Computed values

Formula & Functional & Remark & Bond dissociation energy (BDE) at 0 K [eV] \\
\hline
the gas-phase dissociation SiF2(NH2)2 → SiF(NH2)2 + F & B2GP-PLYP-D3(BJ)//ωB97X-D3(BJ) & not checked against measurements & 7.01 \\
dissociation of GaCl₂(NSi₂H₆) into GaCl(NSi₂H₆) and Cl in the gas phase & B2GP-PLYP-D3(BJ)//ωB97X-D3(BJ) & not checked against measurements & 4.25 \\